Computed values

| Crystal | Symmetry | System | Method | Average outward breathing displacement of the defect's nearest neighbours [angstrom] | Displacement d_max of the most displaced host atom [angstrom] |
|---|---|---|---|---|---|
| Hf6TiN7 | R-3 | neutral nitrogen monovacancy (VN) (next to 6 Hf), 28-site supercell | DFT (r2SCAN) | 0.015 | 0.033 |
| CaAu6Zn6 | C2/m | neutral zinc monovacancy (VZn) (site 1 of 2), 26-site supercell | DFT (r2SCAN) | -0.036 | 0.146 |
| LaAuGa2 | R-3m | neutral lanthanum on the gold site (LaAu), 32-site supercell | DFT (r2SCAN) | 0.288 | 0.614 |
| PuReB2 | Pnma | neutral Re vacancy, 32-atom cell | DFT (PBEsol) | 0.043 | 0.309 |